{"formula": "β-Si3N4(0001) with 6.0 NH2 and 6.0 NH per nm²", "case": "N atom (in H4HfN2; bonded to 2 H and Hf; one of 2 alike) of the adsorbed product of the step N-H* + N-Hf(NH2)3* → (N)2Hf(NH2)2* + NH3 (earlier: HfCl4 binds at N-H and loses Cl as HCl, then NH3 replaces the grafted group's Cl with NH2, releasing HCl (three times)), coverage 0.67 per nm²", "xc": "r2SCAN ΔSCF on r2SCAN+rVV10 geometries", "remark": "not checked against measurements; the product may have lower forms", "N 1s binding energy shift relative to N bonded to 3 H in gas-phase NH3 [eV]": -4.13, "N 1s initial-state shift vs. N bound to 3 H in NH3(g) [eV]": -1.52, "N 1s core-level shift minus its initial-state part, relative to N bonded to 3 H in gas-phase NH3 [eV]": -2.61}
{"formula": "bare (110)-oriented molybdenum surface", "case": "N atom (in C10H24MoN3; bonded to C and Mo, and to 2 Mo of the surface; one of 2 alike) of reacted Mo(NtBu)2(NMe2)2 (split into C10H24MoN3 (on Mo) and C2H6N (on Mo)), adsorbate coverage of 0.65 per nm²", "xc": "RPBE ΔSCF on r2SCAN+rVV10 geometries", "remark": "not checked against measurements; other products may be lower", "core-level N 1s binding-energy shift (relative to N bonded to C and Mo in gaseous Mo(NtBu)2(NMe2)2, after adding the adsorbate-free surface's work function) [eV]": 0.11}
{"formula": "CoSi2(111) (bare, Si-Co-Si termination)", "case": "N atom (bonded to H, C and Si, and to Si of the surface) of intact adsorbed SiH2(NHtBu)2, adsorbate coverage of 0.91 per nm²", "xc": "r2SCAN ΔSCF on r2SCAN+rVV10 geometries", "remark": "not checked against measurements; at best metastable, as a reacted form is lower", "core-level N 1s binding-energy shift (relative to N bonded to H, C and Si in gaseous SiH2(NHtBu)2, after adding the adsorbate-free surface's work function) [eV]": 0.88, "initial-state part of the N 1s shift (relative to N bonded to H, C and Si in gaseous SiH2(NHtBu)2, after adding the adsorbate-free surface's work function) [eV]": 3.49, "final-state (screening) part of the N 1s shift (relative to N bonded to H, C and Si in gaseous SiH2(NHtBu)2, after adding the adsorbate-free surface's work function) [eV]": -2.61}
{"formula": "bare α-Al2O3(0001)", "case": "N atom (bonded to H and 2 C, and to Al of the surface) of intact adsorbed HNMe2, coverage 0.73 per nm²", "xc": "HSE06 ΔSCF on r2SCAN+rVV10 geometries", "remark": "not checked against measurements", "core-level N 1s binding-energy shift (relative to N bonded to H and 2 C in gaseous HNMe2) [eV]": 1.51}
{"formula": "OH-terminated α-cristobalite SiO2(101) bearing 4.9 single Si–OH groups per square nanometer", "case": "N atom (in a molecule with no bond to the surface; bonded to 2 C and Si; accepting an H bond from O; one of 2 alike) of intact adsorbed SiH2(NEt2)2, adsorbate coverage of 0.61 per nm²", "xc": "r2SCAN ΔSCF on r2SCAN+rVV10 geometries", "remark": "not checked against measurements", "core-level N 1s binding-energy shift (relative to N bonded to 2 C and Si in gaseous SiH2(NEt2)2) [eV]": 0.69, "initial-state part of the N 1s shift (relative to N bonded to 2 C and Si in gaseous SiH2(NEt2)2) [eV]": 1.42, "final-state (screening) part of the N 1s shift (relative to N bonded to 2 C and Si in gaseous SiH2(NEt2)2) [eV]": -0.73}
{"formula": "bare, unpassivated (110) NiAl", "case": "N atom (bonded to 2 Ni and 3 Al of the surface) of reacted NF3 (split into N (on Al and Ni) and 3 × F (on Al)), adsorbate coverage of 1.08 per nm²", "xc": "PBEsol ΔSCF on r2SCAN+rVV10 geometries", "remark": "not checked against measurements; other products may be lower", "N 1s CLS relative to N coordinated to 3 F in an isolated NF3 molecule, with the pre-adsorption surface work function added [eV]": -12.50}
{"formula": "bare (111)-oriented iridium surface", "case": "N atom (in C2H6N; bonded to 2 C, and to Ir of the surface) of reacted Sn(NMe2)4 (split into C6H18N3Sn (on Ir) and C2H6N (on Ir)), adsorbate coverage of 0.98 per nm²", "xc": "r2SCAN ΔSCF on r2SCAN+rVV10 geometries", "remark": "not checked against measurements; other products may be lower", "vacuum-referenced N 1s binding-energy shift (using the adsorbate-free surface work function) relative to N bonded to 2 C and Sn in gaseous Sn(NMe2)4 [eV]": -0.39, "initial-state N 1s binding-energy shift vs. N bound to 2 C and Sn in Sn(NMe2)4(g), with the adsorbate-free surface's work function added [eV]": 2.96, "final-state (screening) part of the N 1s shift (relative to N bonded to 2 C and Sn in gaseous Sn(NMe2)4, after adding the adsorbate-free surface's work function) [eV]": -3.35}
{"formula": "amorphous HfO2 surface with OH at an areal density of 6.7 nm⁻²", "case": "N atom (bonded to 2 C and Si, and to Hf of the surface) of intact adsorbed SiMe3(NMe2), adsorbate coverage of 0.84 per nm²", "xc": "PBEsol ΔSCF on r2SCAN+rVV10 geometries", "remark": "not checked against measurements; one small patch, and a learned potential made the glass", "N 1s binding energy shift vs. N bound to 2 C and Si in gas-phase DMATMS [eV]": -0.35}
{"formula": "wurtzite GaN", "sg": "P63mc", "case": "In on Ga's site next to a vacancy of N, charge +1, atom: N with 3 Ga at 1.92 to 1.94 Å and 1 In at 2.16 Å, 2.2 Å from the defect", "xc": "HSE06 ΔSCF on r2SCAN geometries", "remark": "such values missed their lab check", "EB(N 1s) − EB(N 1s, perfect crystal) [eV]": 0.08}
{"formula": "Ge(100)-(2×1) with one OH and one H coadsorbed on each dimer in a non-alternating arrangement along the row", "case": "N atom (in C9H24HfN3; bonded to 2 C and Hf; one of 3 alike) of the adsorbed product of the step O-H* + Hf(NEtMe)4 → O-Hf(NEtMe)3* + HNEtMe, adsorbate coverage of 0.78 per nm²", "xc": "r2SCAN ΔSCF on r2SCAN+rVV10 geometries", "remark": "not checked against measurements; the product may have lower forms", "N 1s BE shift with respect to N attached to 2 C and one Hf in gas-phase tetrakis(ethylmethylamino)hafnium [eV]": -0.48, "N 1s initial-state shift vs. N bonded to 2 C and Hf in TEMAHf vapor [eV]": 0.57, "N 1s final-state shift vs. N bonded to 2 C and Hf in TEMAHf vapor [eV]": -1.05}
{"formula": "Si3N4 with an overlayer of SiO2", "case": "N atom (bonded to 3 Si at 1.71 to 1.74 Å; 4.6 Å from the defect's centre; 1.8 Å into the amorphous Si3N4 from the interface) at an O vacancy (charge 0; 1.4 Å into the amorphous SiO2 from the interface) in a stack", "xc": "r2SCAN ΔSCF on HSE06 geometries", "remark": "atoms' shifts narrowly missed their lab check; one small model of the interface; atoms move off their sites", "defect-induced shift in the N 1s binding energy of the same atom [eV]": -0.20}
{"formula": "clean Si(100)-p(2×2) with buckled dimers", "case": "N atom (bonded to 2 C and Al, and to Si of the surface; one of 2 alike) of intact adsorbed Al(NMe2)3, adsorbate coverage of 0.85 per nm²", "xc": "HSE06 ΔSCF on r2SCAN+rVV10 geometries", "remark": "not checked against measurements", "N 1s ΔBE vs. N bonded to 2 C and Al in the gas-phase TDMAA monomer [eV]": 1.23}
{"formula": "bare a-InGaZnO4 surface", "case": "N atom (bonded to 2 C and Sn) of intact adsorbed Sn(NMe2)4, adsorbate coverage of 0.86 per nm²", "xc": "r2SCAN ΔSCF on r2SCAN+rVV10 geometries", "remark": "not checked against measurements; one small patch, and a learned potential made the glass", "ΔBE(N 1s) relative to N bound to 2 C and Sn in TDMASn vapor [eV]": 0.25, "initial-state N 1s binding-energy shift vs. N bound to 2 C and Sn in gas-phase TDMASn [eV]": 1.17, "final-state (screening) part of the N 1s shift (relative to N bonded to 2 C and Sn in gaseous Sn(NMe2)4) [eV]": -0.92}
{"formula": "orthorhombic Hf0.5Zr0.5O2 capacitor with TiN(111) electrodes and an excess of 5.6 oxygen atoms per nm²", "case": "N atom (bonded to 6 Ti at 2.04 to 2.10 Å; 3.0 Å from the defect's centre; 1.1 Å into the electrode from the electrode's outer plane that the polarization points towards) at O on N's site (1.1 Å into the electrode from the electrode's outer plane that the polarization points towards) in a stack", "xc": "r2SCAN ΔSCF", "remark": "atoms' shifts narrowly missed their lab check; one small model of the interface; the oxide has a head-to-head domain wall", "defect-induced shift in the N 1s binding energy of the same atom [eV]": 0.20}
{"formula": "bare (0001)-oriented ruthenium surface", "case": "N atom (in NH; bonded to H, and to 3 Ru of the surface) of the adsorbed product of the step NH2* → NH* + H* (earlier: NH2 is adsorbed alone), adsorbate coverage of 0.99 per nm²", "xc": "RPBE ΔSCF on r2SCAN+rVV10 geometries", "remark": "not checked against measurements; the product may have lower forms", "N 1s CLS relative to N coordinated to 3 H in an isolated NH3 molecule, with the pre-adsorption surface work function added [eV]": -2.95}
{"formula": "bare RuAl(110)", "case": "N atom (in N2; bonded to N, and to Ru of the surface) of reacted N2O (split into N2 (on Ru) and O (on Al and Ru)), coverage 1.00 per nm²", "xc": "RPBE ΔSCF on r2SCAN+rVV10 geometries", "remark": "not checked against measurements; other products may be lower", "shift in the nitrogen 1s binding energy with respect to nitrogen bonded to nitrogen in gaseous N2O, once the adsorbate-free surface's work function is added [eV]": -3.54}
{"formula": "cubic diamond (C)", "case": "N_{i} defect, charge +1, atom: N with 3 C at 1.26 to 1.40 Å, part of the defect", "xc": "r2SCAN ΔSCF", "remark": "such values missed their lab check; less sure, as charge may have moved towards the hole", "N 1s core-level shift with respect to N_C in the +1 charge state [eV]": -3.44, "final-state relaxation contribution to the N 1s BE shift (reference: N on the C sublattice at charge +1) [eV]": 0.80}
{"formula": "m-O2Zr", "case": "N_{i} defect, charge +1, atom: N with 2 O at 1.46 to 1.51 Å and 2 Zr at 2.16 to 2.47 Å, part of the defect", "xc": "r2SCAN ΔSCF", "remark": "such values missed their lab check", "N 1s core-level shift with respect to N_O in the -1 charge state [eV]": 5.39, "initial-state term of ΔEB(N 1s) (reference: N on the O site, defect charge -1) [eV]": 4.72, "final-state relaxation contribution to the N 1s BE shift (reference: N on the O sublattice at charge -1) [eV]": 0.67}
{"formula": "AlN", "case": "(S_{N}–V_{Al}) defect complex, charge -2, atom: N with 3 Al at 1.78 to 1.80 Å, 2.1 Å from the defect", "xc": "HSE06 ΔSCF on r2SCAN geometries", "remark": "such values missed their lab check", "EB(N 1s) − EB(N 1s, perfect crystal) [eV]": -2.69}
{"formula": "bare TiN(100)", "case": "N atom (bonded to H and 2 C) of intact adsorbed imidazole, coverage 0.86 per nm²", "xc": "r2SCAN ΔSCF on r2SCAN+rVV10 geometries", "remark": "not checked against measurements; the hole is probably overscreened in this small cell; a charge-transfer final state, so the main line may lie higher", "core-level N 1s binding-energy shift (relative to N bonded to H and 2 C in gaseous imidazole, after adding the adsorbate-free surface's work function) [eV]": -2.06, "final-state (screening) part of the N 1s shift (relative to N bonded to H and 2 C in gaseous imidazole, after adding the adsorbate-free surface's work function) [eV]": -3.24}
{"formula": "SiO2 on the polar faces of Al0.25Ga0.75N", "case": "N atom (bonded to 1 Al at 1.90 Å and 3 Ga at 1.95 to 1.96 Å; 5.9 Å into the Al0.25Ga0.75N from the interface at the N face (000-1) of Al0.25Ga0.75N) in a stack", "xc": "r2SCAN ΔSCF on HSE06 geometries", "remark": "atoms' shifts narrowly missed their lab check; one small model of the interface", "N 1s core-electron binding energy shift (ΔCEBE), with the Al0.25Ga0.75N interior average set to zero [eV]": 0.02}
{"formula": "c-BN", "case": "(H_{i}–H_{i}) defect complex, charge 0, atom: N with 1 H at 0.99 Å and 3 B at 1.54 Å, 1.0 Å from the defect", "xc": "HSE06 ΔSCF on r2SCAN geometries", "remark": "such values missed their lab check", "EB(N 1s) − EB(N 1s, perfect crystal) [eV]": 0.37}
{"formula": "hydroxyl-terminated wurtzite ZnO(0001) with bridging OH at a surface density of 5.6 nm⁻²", "case": "N atom (in C6H6N; bonded to H and C, and to Zn of the surface) of the adsorbed product of the step OH* + aniline → NHPh* + H2O, adsorbate coverage of 0.92 per nm²", "xc": "r2SCAN ΔSCF on r2SCAN+rVV10 geometries", "remark": "not checked against measurements; the slab has an unscreened polarization field; the product may have lower forms", "N 1s binding energy shift relative to N bonded to 2 H and C in gas-phase aniline [eV]": -4.44, "initial-state part of the N 1s shift (relative to N bonded to 2 H and C in gaseous aniline) [eV]": -2.28, "final-state (screening) part of the N 1s shift (relative to N bonded to 2 H and C in gaseous aniline) [eV]": -2.16}
{"formula": "Al2O3 on Al0.25Ga0.75N(0001)", "case": "N atom (bonded to 1 H at 1.02 Å and 3 Ga at 1.96 to 1.98 Å; 1.0 Å into the Al0.25Ga0.75N from the interface at the N face (000-1) of Al0.25Ga0.75N) in a stack", "xc": "r2SCAN ΔSCF on HSE06 geometries", "remark": "atoms' shifts narrowly missed their lab check; one small model of the interface; the glass has partly ordered", "N 1s core-electron binding energy shift (ΔCEBE), with the Al0.25Ga0.75N interior average set to zero [eV]": 1.04}
{"formula": "amorphous HfO2 layer between (001)-oriented TiN electrodes with an additional 5.2 oxygen atoms per square nanometre", "case": "N atom (bonded to 5 Ti at 2.07 to 2.18 Å; 2.7 Å from the defect's centre; in the electrode's outer plane) at Ti on Hf's site (2.6 Å into the amorphous HfO2 from the electrode's outer plane) in a stack", "xc": "PBEsol ΔSCF on r2SCAN geometries", "remark": "atoms' shifts narrowly missed their lab check; one small model of the interface; the stack has a lower, rebuilt form", "defect-induced shift in the N 1s binding energy of the same atom [eV]": -0.06, "initial-state contribution to the N 1s core-level shift relative to the same atom without the defect [eV]": -0.04, "core-hole screening contribution to the N 1s shift with respect to the same atom in the absence of the defect [eV]": -0.02}
{"formula": "commensurately strained Al0.25Ga0.75N on (0001) GaN", "case": "N atom (bonded to 1 Al at 1.91 Å and 3 Ga at 1.95 Å; 5.1 Å from the defect's centre; 4.2 Å into the Al0.25Ga0.75N from the interface at the N face (000-1) of GaN) at an N vacancy (charge +1; 0.9 Å into the GaN from the interface at the N face (000-1) of GaN) in a stack", "xc": "HSE06 ΔSCF", "remark": "atoms' shifts narrowly missed their lab check; one small model of the interface; the alloy is an ordered stand-in; includes this model's interface dipole", "N 1s core-level shift (CLS) from the mean binding energy inside the GaN in the absence of the defect [eV]": 0.24}
{"formula": "amorphous Si3N4 capped with amorphous Al2O3", "case": "N atom (bonded to 3 Si at 1.65 to 1.71 Å; 4.5 Å into the amorphous Si3N4 from the interface) in a stack", "xc": "PBEsol ΔSCF on HSE06 geometries", "remark": "atoms' shifts narrowly missed their lab check; one small model of the interface", "N 1s XPS peak shift towards higher binding energy from the average position inside the amorphous Si3N4 [eV]": -0.69, "initial-state contribution to the N 1s core-level shift relative to the mean line inside the amorphous Si3N4 [eV]": -0.81, "final-state (relaxation) component of the N 1s chemical shift referenced to the mean peak position inside the amorphous Si3N4 [eV]": 0.12}
{"formula": "bare (0001)-oriented cobalt surface", "case": "N atom (in C6H6N; bonded to H and C, and to 2 Co of the surface) of the adsorbed product of the step aniline → NHPh* + H* (aniline dissociates at a bond to H), adsorbate coverage of 1.19 per nm²", "xc": "PBEsol ΔSCF on r2SCAN+rVV10 geometries", "remark": "not checked against measurements; the product may have lower forms", "core-level N 1s binding-energy shift (relative to N bonded to 2 H and C in gaseous aniline, after adding the adsorbate-free surface's work function) [eV]": -1.93}
{"formula": "Si3N4 on the polar faces of Al0.25Ga0.75N", "case": "N atom (bonded to 3 Si at 1.74 to 1.78 Å; 2.4 Å from the defect's centre; 5.7 Å into the amorphous Si3N4 from the interface at the metal face (0001) of Al0.25Ga0.75N) at interstitial H (charge -1; 4.9 Å into the amorphous Si3N4 from the interface at the metal face (0001) of Al0.25Ga0.75N) in a stack", "xc": "r2SCAN ΔSCF on HSE06 geometries", "remark": "atoms' shifts narrowly missed their lab check; one small model of the interface", "defect-induced shift in the N 1s binding energy of the same atom [eV]": -1.05}
{"formula": "bare (111)-oriented rhodium surface", "case": "N atom (bonded to 2 H and C, and to Rh of the surface) of intact adsorbed aniline, adsorbate coverage of 1.01 per nm²", "xc": "r2SCAN ΔSCF on r2SCAN+rVV10 geometries", "remark": "not checked against measurements", "core-level N 1s binding-energy shift (relative to N bonded to 2 H and C in gaseous aniline, after adding the adsorbate-free surface's work function) [eV]": 0.14, "initial-state part of the N 1s shift (relative to N bonded to 2 H and C in gaseous aniline, after adding the adsorbate-free surface's work function) [eV]": 3.01, "final-state (screening) part of the N 1s shift (relative to N bonded to 2 H and C in gaseous aniline, after adding the adsorbate-free surface's work function) [eV]": -2.87}
{"formula": "pristine C54 TiSi2(001)", "case": "N atom (bonded to 2 Si and 2 Ti of the surface) of adsorbed atomic N, adsorbate coverage of 0.64 per nm²", "xc": "r2SCAN ΔSCF on r2SCAN+rVV10 geometries", "remark": "not checked against measurements; the thin slab distorts; the surface is metastable, as it has a lower form", "N 1s CLS relative to N coordinated to 3 H in an isolated NH3 molecule, with the pre-adsorption surface work function added [eV]": -5.02, "initial-state component of the N 1s XPS chemical shift with respect to N coordinated by 3 H in gaseous NH3, after addition of the adsorbate-free substrate's work function [eV]": 0.20, "N 1s binding-energy shift due to final-state effects, relative to nitrogen bonded to 3 hydrogen atoms in gaseous NH3, after adding the work function of the surface without adsorbates [eV]": -5.22}
{"formula": "hydroxylated bixbyite In2O3(111), with 3.4 bridging OH per nm²", "case": "N atom (in C6H18HfN3; bonded to 2 C and Hf; accepting an H bond from O; one of 3 alike) of the adsorbed product of the step O-H* + Hf(NMe2)4 → O-Hf(NMe2)3* + HNMe2, coverage 0.56 per nm²", "xc": "r2SCAN ΔSCF on r2SCAN+rVV10 geometries", "remark": "not checked against measurements; the product may have lower forms", "N 1s binding energy minus that of N bonded to 2 C and one Hf in Hf(NMe2)4 gas [eV]": -1.15, "initial-state (IS) shift of the N 1s core-electron binding energy from that of N attached to 2 C and Hf in gaseous Hf[N(CH₃)₂]₄ [eV]": -0.25, "ΔBE_final-state(N 1s) vs. N bonded to 2 C and Hf in Hf(NMe2)4(g) [eV]": -0.90}